Calculated properties

* beta-silicon nitride (P6_3/m, #176), interstitial Ta atom, charge +1, spin 1, about S6 symmetry, nucleus: N with 3 Si at 1.73 to 1.74 Å, 3.29 Å from the atom with the most spin, mean of 6 alike: r²SCAN on HSE06 geometries quadrupole coupling eQVzz/h of ¹⁴N -2.27 MHz, net spin on the atom (in its Voronoi cell) 0.029 electrons